## CoSi (P213), freestanding 1.75-nm-thick (100)-oriented thin film, 32 atomic layers, both surfaces ending in Co/Si, truncated 0.87 Å above the next Co/Si layer, ordered top-side H adsorbate layer, 5.2 × 10¹⁴ atoms/cm²
DFT-r2SCAN results
remark: magnetic here, unlike the bulk, perhaps spuriously; functionals differ widely on its moments
maximum atomic magnetic moment: 1.16 μ_B
minimum atomic magnetic moment m_min (negative when opposite to the largest moment): -0.18 μ_B
sum of local magnetic moments per 33-atom cell: 3.27 μ_B

## Ti (P63/mmc), free-standing 1.27 nm thick (10-10) film, 10 atomic layers, both faces Ti-terminated and cut 0.85 Å above the next layer
DFT-r2SCAN results
remark: magnetic here, unlike the bulk, perhaps spuriously; functionals differ widely on its moments
maximum atomic magnetic moment: 1.06 μ_B
minimum atomic magnetic moment m_min (negative when opposite to the largest moment): -0.21 μ_B
sum of local magnetic moments per 10-atom cell: 2.36 μ_B

## TaAs (I41md), freestanding 0.59-nm-thick (001)-oriented thin film, asymmetric slab of 4 atomic layers, ordered H adlayer (8.4 atoms/nm²) on the Ta-terminated top surface
RPBE on rescaled r2SCAN geometries results
remark: functionals differ widely on its moments
maximum atomic magnetic moment: 0.17 μ_B
minimum atomic magnetic moment m_min (negative when opposite to the largest moment): 0.00 μ_B
sum of local magnetic moments per 5-atom cell: 0.21 μ_B

## Ru (P63/mmc), cleavage through a sheet of Al on Ru sites in the (0001) plane, 7.9 Al per nm² or 1 per 2 primitive cells of the plane, neutral cell, cut between atomic planes 2.13 Å apart
DFT-r2SCAN results
remark: r2SCAN probably overstates the clean faces' magnetism
largest magnetic moment on any atom after complete rigid separation: 0.53 μ_B

## Ni (Fm-3m), freestanding 1.73-nm-thick (100)-oriented thin film, 10-layer slab
DFT-PBEsol results
remark: a lower magnetic state may have been missed
maximum atomic magnetic moment: 0.72 μ_B
minimum atomic magnetic moment m_min (negative when opposite to the largest moment): 0.61 μ_B
sum of local magnetic moments per 10-atom cell: 6.46 μ_B

## TiAl3 (I4/mmm), freestanding 0.91-nm-thick (112)-oriented thin film, D0_22 structure, 4 atomic layers thick
RPBE on rescaled r2SCAN geometries results
remark: functionals differ widely on its moments
maximum atomic magnetic moment: 0.00 μ_B

## Co (P63/mmc), freestanding 2.38-nm-thick (0001)-oriented thin film, 12-layer slab
r2SCAN on rescaled PBEsol geometries results
maximum atomic magnetic moment: 1.88 μ_B
minimum atomic magnetic moment m_min (negative when opposite to the largest moment): 1.80 μ_B
sum of local magnetic moments per 12-atom cell: 21.84 μ_B

## AlTi (P4/mmm), isolated [110] nanowire with a diameter of 0.93 nm, made, Al6Ti6 repeat unit of 12 atoms, indices of the 4-atom cell
DFT-r2SCAN results
remark: a lower magnetic state may have been missed; magnetic here, unlike the bulk, perhaps spuriously
maximum atomic magnetic moment: 1.27 μ_B
minimum atomic magnetic moment m_min (negative when opposite to the largest moment): -1.27 μ_B
sum of local magnetic moments per 12-atom cell: 0.00 μ_B

## BP (F-43m), cleavage along the (100) plane, fracture surfaces ending in P and B layers respectively, originally 1.13 Å apart
DFT-r2SCAN results
remark: may depend on the slab's thickness
largest magnetic moment on any atom after complete rigid separation: 0.56 μ_B

## ZrC (Fm-3m), cleavage on the (111) plane, cut between atomic planes 1.36 Å apart, with Zr outermost on one side and C on the other
DFT-r2SCAN results
remark: r2SCAN probably overstates the clean faces' magnetism
max. atomic magnetic moment (rigid opening displacement δ = 1.9 Å): 0.80 μ_B
max. atomic magnetic moment (rigid opening displacement δ = 3.6 Å): 0.95 μ_B
largest magnetic moment on any atom after complete rigid separation: 0.97 μ_B

## OsSi (Pm-3m), free-standing 3.09 nm thick (100) film, 21 atomic layers, both faces Si-terminated
RPBE on rescaled r2SCAN geometries results
remark: functionals differ widely on its moments
maximum atomic magnetic moment: 0.00 μ_B

## CoSi2 (Fm-3m), cleavage along a (111) plane doped with Mn at Co sites, fluorite (C1) structure, 2.05 Mn atoms/nm², i.e. 1 per 4 primitive cells of the cleavage plane, no net charge in the cell, fracture between atomic planes separated by 1.53 Å, both surfaces terminated by Si
DFT-r2SCAN results
max. atomic magnetic moment (rigid opening displacement δ = 0.25 Å): 2.04 μ_B
max. atomic magnetic moment (rigid opening displacement δ = 0.45 Å): 2.11 μ_B
max. atomic magnetic moment (rigid opening displacement δ = 0.65 Å): 2.13 μ_B
max. atomic magnetic moment (rigid opening displacement δ = 0.9 Å): 2.13 μ_B
max. atomic magnetic moment (rigid opening displacement δ = 1.4 Å): 2.16 μ_B
max. atomic magnetic moment (rigid opening displacement δ = 2.2 Å): 2.19 μ_B